When the gas-phase reaction Fe(CO)4(SMe2) → Fe(CO)4 + Me2S is calculated with PBE0-D3(BJ), the Fe-S distance to the leaving ligand in the reactant is 2.276 Å, the total Wiberg-Mayer bond order to the leaving ligand is 0.39, the relaxed force constant of the bond that breaks is 129 N/m, the Bader charge on the leaving ligand in the reactant is 0.21 e and the electronic dissociation energy to unrelaxed fragments is 204 kJ/mol.